DFT results

r2SCAN + spin-orbit coupling predicts that C10H11N3O2 (P-1) has a band gap Eg including spin-orbit coupling (r2SCAN) of 1.42 eV.
r2SCAN + spin-orbit coupling gives orthorhombic Na2LiBr3 (Immm, #71) a band gap Eg including spin-orbit coupling (r2SCAN) of 5.06 eV.
r2SCAN + spin-orbit coupling gives monoclinic C17H19ClN2S (Pc, #7) a band gap Eg including spin-orbit coupling (r2SCAN) of 4.31 eV.
r2SCAN + spin-orbit coupling predicts that Cs2Pb2Cl5F (Amm2) has a band gap Eg including spin-orbit coupling (r2SCAN) of 1.78 eV.
r2SCAN + spin-orbit coupling predicts that Ga5P3Te2S (Pmm2) has a band gap Eg including spin-orbit coupling (r2SCAN) of 1.09 eV.
r2SCAN + spin-orbit coupling predicts that KSiBO4 (P31c) has a band gap Eg including spin-orbit coupling (r2SCAN) of 6.09 eV.
r2SCAN + spin-orbit coupling gives LaIrF6 (P-31c) a band gap Eg including spin-orbit coupling (r2SCAN) of 2.68 eV.
r2SCAN + spin-orbit coupling predicts that monoclinic C14H10O6S (P21/m, #11) has a band gap Eg including spin-orbit coupling (r2SCAN) of 3.17 eV.
r2SCAN + spin-orbit coupling gives orthorhombic FrTl4Br5 (Immm, #71) a band gap Eg including spin-orbit coupling (r2SCAN) of 2.63 eV.
r2SCAN + spin-orbit coupling predicts that monoclinic AcGaHfO5 (C2/c, #15) has a band gap Eg including spin-orbit coupling (r2SCAN) of 4.51 eV.
r2SCAN + spin-orbit coupling gives Cu2HgGeTeS3 (Cm) a band gap Eg including spin-orbit coupling (r2SCAN) of 0.17 eV.
r2SCAN + spin-orbit coupling predicts that orthorhombic SrSc2Se4 (Cmcm, #63) has a band gap Eg including spin-orbit coupling (r2SCAN) of 0.78 eV.
r2SCAN + spin-orbit coupling gives triclinic Ti3O5(SeO3) (P1, #1) a band gap Eg including spin-orbit coupling (r2SCAN) of 2.86 eV.
r2SCAN + spin-orbit coupling predicts that orthorhombic AgRhGeS4 (Imma, #74) has a band gap Eg including spin-orbit coupling (r2SCAN) of 0.99 eV.
r2SCAN + spin-orbit coupling gives triclinic C12H44Cl12In2N6O4 (P-1, #2) a band gap Eg including spin-orbit coupling (r2SCAN) of 4.60 eV.
r2SCAN + spin-orbit coupling predicts that CuCoZrS4 (Imma) has a band gap Eg including spin-orbit coupling (r2SCAN) of 0.31 eV.